PBE run on GeHf5N8 (space group I-4), -1% biaxial strain in the (001) plane finished: perpendicular strain ε⊥ along the (001) normal = 0.417 %
SevenNet-l3i5 (machine-learned potential) run on ilmenite-type NbLiO3 (space group R-3) finished: relative energy E_rel (reference: R-3c structure) = -13.80 meV per atom